First-principles data

We ran PET-OMat-S (machine-learned potential) on FeCoPtNi (Pmmm) (remark: without LO-TO splitting) and found that its ω$_{max}$(Γ) is 239 cm^-1.
When La$_2$YScO$_6$ (Pm) is calculated with PBE, the lattice parameter a is 6.343 angstrom, the unit-cell parameter b is 4.048 angstrom, the lattice parameter c is 6.758 angstrom, the volumetric mass density is 5.029 g/cm3, the ⟨d$_{NN}$⟩ is 2.159 angstrom and the conventional-cell β is 105.0 deg.
When Co3Pd (P-3m1) (+3% uniaxial strain along [0001]) is calculated with PBE, the calculated band gap is 0.00 eV.
We ran PBE+D3(BJ) on LaYTe6 (Amm2) (+2.4% biaxial strain in the (001) plane) and found that its calculated band gap is 0.00 eV.
We ran PBEsol on Ba3SrBi2O9 (P-3m1) and found that its N(E) within ~0.4 eV of E$_F$ is 0.066 states/eV per atom.
We ran PBEsol on GeSiN2O (Cm) and found that its lattice parameter a is 10.19 angstrom, its unit-cell parameter b is 2.984 angstrom, its lattice parameter c is 4.780 angstrom, its volumetric mass density is 3.723 g/cm3, its ⟨d$_{NN}$⟩ is 1.704 angstrom and its conventional-cell β is 117.4 deg.
When ordered SnHf$_{0.5}$Zr$_{0.5}$O$_3$ (P4/mmm) (at the lattice parameters of Sn$_2$HfTiO$_6$) is calculated with PBEsol, the calculated band gap is 1.55 eV.
We ran r²SCAN on half-Heusler ScPdSb and found that its lowest q = 0 optical phonon frequency ν$_{opt}$ (minus sign if imaginary) is 167.6 cm^-1.
We ran LDA on the lanthanum scandium yttrium oxide LaScY2O6 (R3) (constrained to the LaScBi2O6 lattice) and found that its calculated smallest valence-to-conduction band gap at the same k-point is 3.798 eV.
We ran PBEsol on WC-type NbN (P-6m2) (+2.25% biaxial strain in the (0001) plane, other dimensions held) (remark: without LO-TO splitting) and found that its ω$_{max}$(Γ) is 507 cm^-1.
We ran SCAN on ScGaB2N4 (P-42m) (+0.8% uniaxial strain along [110]) and found that its mean atomic volume is 9.0 Å³/atom.
We ran PBE on tetragonal YOCl (P4/nmm) (+1.12% shear strain between [001] and [100]) and found that its static ε$_r$ is 20.3.
We ran PBEsol on ordered In$_{0.5}$Ga$_{0.5}$S$_{0.5}$Te$_{0.5}$ (Pmn2$_1$) and found that its mean atomic volume is 25.1 Å³/atom.
When ordered Sn$_{0.5}$Ge$_{0.25}$Si$_{0.25}$O$_2$ (Pmmm) ((100) biaxial strain, ε = -1%) is calculated with r²SCAN, the conduction-band effective mass is 0.25 mₑ.
When Sb2WO6 (Aea2) is calculated with r2SCAN+rVV10 (remark: doubtful: it includes the strain energy of another functional's geometry), the formation energy is -1.89 eV atom⁻¹.
We ran PBE on ordered Sn$_{0.25}$Ge$_{0.75}$O$_2$ (Pmmm) and found that its formation energy is -1.57 eV atom⁻¹.
We ran r²SCAN on ordered Ba$_{0.5}$Ca$_{0.5}$Sb$_2$ (Pm) ((001) biaxial strain, ε = +1.6%) (remark: doubtful) and found that its N(E) within ~0.2 eV of E$_F$ is 0.153 states/eV per atom.
When W$_2$CoB$_2$ (Immm) (+1% uniaxial deformation along [100]) is calculated with PBE, the calculated band gap is 0.00 eV.
When Ca$_2$TiSnO$_6$ (Pmm2) is calculated with r²SCAN, the mean atomic volume is 12.5 Å³/atom.
When In4P2AsBi (R3m) is calculated with PBE, the mean atomic volume is 30.3 Å³/atom.
We ran r²SCAN on MgRh$_2$Al (Fm$\bar{3}$m) and found that its N(E) within ~0.2 eV of E$_F$ is 0.263 states/eV per atom and its ⟨v$_F$⟩ is 8.826 10⁵ m/s.
When Zr$_2$Rh$_4$AlSb (R$\bar{3}$m) is calculated with HSE06, the calculated band gap is 0.00 eV.
When NbZr$_3$N$_4$ (Cmmm) is calculated with PBE, the longest center-to-vertex distance in the Zr coordination polyhedron is 2.284 angstrom.
We ran PBE on ordered Cd$_{0.25}$Mg$_{0.25}$Zn$_{0.5}$Se (P$\bar{4}$2m) ((110) biaxial strain, ε = +2.4%) and found that its harmonic mean of the directional hole effective masses is 0.262 mₑ, its strain energy is 8.032 meV/atom and its avg. in-plane stress (+ = tension) is 2.129 GPa.